Ga2RaBr6 [R3] / rVV10 / hole mass (harmonic mean over directions) 2.525 m_e / shear modulus (Hill average) 3.19 GPa / Young's modulus (Hill average) 8.72 GPa / elastic constant C11 16.01 GPa / elastic constant C12 9.09 GPa
Zn3MgSe4 [P3m1] / MS1 / hole mass (harmonic mean over directions) 0.359 m_e
Ga2AlK3Sb3H3 [Cm] / r²SCAN+D4 (remark: doubtful) / hole mass (harmonic mean over directions) 0.201 m_e
Pb2CaBr6 [C2/m] / TASK (remark: doubtful) / hole mass (harmonic mean over directions) 1.651 m_e
Ba3SrGe2S8 [Pm] / r2SCAN meta-GGA / hole mass (harmonic mean over directions) 0.704 m_e
Hg2Mg2STe3 [Pmm2] / r²SCAN-L / hole mass (harmonic mean over directions) 0.261 m_e
Ag3Fr2I2Br3 [C2/m] / GAM (remark: doubtful) / hole mass (harmonic mean over directions) 1.918 m_e
AlInN2 [P3m1] / PBEsol+D3(BJ) / hole mass (harmonic mean over directions) 0.401 m_e
KCuF2 [R-3m] / r2SCAN meta-GGA (remark: doubtful) / hole mass (harmonic mean over directions) 5.154 m_e
Sn2Ca3GeTe6 [P1] / r2SCAN meta-GGA (remark: doubtful) / hole mass (harmonic mean over directions) 0.127 m_e
Pb4GeS3Se2 [I4mm] / r2SCAN meta-GGA / hole mass (harmonic mean over directions) 0.314 m_e
RhLuH6 [R-3m] / r2SCAN meta-GGA / hole mass (harmonic mean over directions) 0.239 m_e / shear modulus (Hill average) 47.06 GPa / Young's modulus (Hill average) 119.4 GPa / elastic constant C11 169.6 GPa / elastic constant C12 45.18 GPa
Zr2Pt2GaSb [I-42d] / DFT (PBEsol) / hole mass (harmonic mean over directions) 0.610 m_e / shear modulus (Hill average) 63.31 GPa / Young's modulus (Hill average) 166.3 GPa / elastic constant C11 217.4 GPa / elastic constant C12 115.1 GPa
TlGaO2Cl2 [C2/c] / r²SCAN+D3(BJ) (remark: doubtful) / hole mass (harmonic mean over directions) 1.875 m_e
Cd2Be2Se3S [Cm] / r2SCAN meta-GGA / hole mass (harmonic mean over directions) 0.411 m_e
AlAuHf [F-43m] / r2SCAN meta-GGA / hole mass (harmonic mean over directions) 0.940 m_e
Mg4STe3 [R3m] / DFT-LDA / hole mass (harmonic mean over directions) 0.451 m_e
TaTi2YO8 [I-4m2] / DFT-LDA / hole mass (harmonic mean over directions) 4.208 m_e
CsTlGeCl5Br [Imm2] / DFT-LDA (remark: doubtful) / hole mass (harmonic mean over directions) 1.306 m_e
Li2RbTeF [P4/mmm] / r2SCAN meta-GGA / hole mass (harmonic mean over directions) 0.547 m_e
Cs2KF3 [I4/mmm] / DFT-LDA (remark: doubtful: it relaxed to a cell whose proportions differ from the given one's by over 8%) / hole mass (harmonic mean over directions) 8.064 m_e
Cs2PoI6 [I4/m] / optB88-vdW (remark: doubtful) / hole mass (harmonic mean over directions) 0.933 m_e
Hg3Se2Te [C2] / DFT (PBEsol) / hole mass (harmonic mean over directions) 0.613 m_e / shear modulus (Hill average) 14.24 GPa / Young's modulus (Hill average) 36.72 GPa / Poisson's ratio (Hill average) 0.290 / longitudinal speed of sound in a polycrystal 2.304 km/s
Cs2ZnSnCl6 [Fm-3m] / DFT (PBEsol) / hole mass (harmonic mean over directions) 0.584 m_e / shear modulus (Hill average) 14.14 GPa / Young's modulus (Hill average) 37.23 GPa / elastic constant C11 58.66 GPa / elastic constant C12 21.36 GPa
Tl2Fr2IBr3 [Pm] / r2SCAN meta-GGA (remark: doubtful) / hole mass (harmonic mean over directions) 1.311 m_e
Mn3BeSe4 [Cm] / DFT (PBEsol) / hole mass (harmonic mean over directions) 1.786 m_e / shear modulus (Hill average) 16.03 GPa / Young's modulus (Hill average) 43.69 GPa / highest zone-centre vibration of the computed cell 490.5 cm⁻¹ / largest spin moment on one atom 3.981 μB / Poisson's ratio (Hill average) 0.362
CuLi4KO2Se [P4/mmm] / vdW-DF3-opt1 / hole mass (harmonic mean over directions) 0.604 m_e
PdKCsICl3 [Pm] / HISS (remark: doubtful) / hole mass (harmonic mean over directions) 1.552 m_e
MoWO4Cl4 [Pm] / SCAN+rVV10 (remark: doubtful) / hole mass (harmonic mean over directions) 1.796 m_e
Ca3PBr3 [Pm-3m] / r2SCAN meta-GGA / hole mass (harmonic mean over directions) 0.454 m_e
In2SrP2 [R-3m] / r²SCAN+SOC / hole mass (harmonic mean over directions) 0.144 m_e
SnCaAg2S4 [I-42m] / r2SCAN meta-GGA (remark: doubtful) / hole mass (harmonic mean over directions) 0.615 m_e